Sc₂OCl₂ in C2/m, No. 12 was studied in r2SCAN+rVV10 shifted to the HSE06 gap, where its real part of the refractive index at 589 nm with the electric field 22° off the a axis equals 2.18, its principal index of refraction at λ = 589 nm with vibration direction 29° from c equals 2.36 and its index of refraction for b-polarized light (589 nm) equals 3.23. Within r2SCAN shifted to the HSE06 gap, TaNa₂PN₄ in I-4, No. 82 is found to have an ordinary refractive index at 589 nm of 2.17 and an index of refraction for c-polarized light (589 nm) of 2.19. C₈H₂₄La₂O₂₀P₄ in P-1, No. 2 was studied in r2SCAN+rVV10 shifted to the HSE06 gap, where its refractive index at 589 nm for light polarized at 28° to b equals 1.62, its refractive index at 589 nm nearly parallel to a* equals 1.70 and its principal index of refraction at λ = 589 nm with vibration direction 37° from c equals 1.74. Within r2SCAN shifted to the HSE06 gap + spin-orbit coupling, PaOTeI in R3m is found to have an ordinary refractive index at 589 nm of 2.96 and an index of refraction for c-polarized light (589 nm) of 3.36. TlNaS₂ in R-3m, No. 166 was studied in r2SCAN shifted to the HSE06 gap, where its ordinary refractive index at 589 nm equals 3.08 and its index of refraction for c-polarized light (589 nm) equals 2.89. CrCaSrF₇ in Pnma, No. 62 was studied in r2SCAN+U shifted to the HSE06 gap, where its refractive index na at 589 nm equals 1.48, its index of refraction for b-polarized light (589 nm) equals 1.47 and its index of refraction for c-polarized light (589 nm) equals 1.49. Within r2SCAN+rVV10 shifted to the HSE06 gap, KCaTaS4 in P21/m is found to have a refractive index (589 nm, nearly ⊥ ab plane) of 2.25, an index of refraction for b-polarized light (589 nm) of 2.30 and a real part of the refractive index at 589 nm with the electric field 7° off the a axis of 2.36. Within r2SCAN shifted to the HSE06 gap, Al₂CuAgO₄ in P-6m2, No. 187 is found to have an ordinary refractive index at 589 nm of 2.33 and an index of refraction for c-polarized light (589 nm) of 2.12.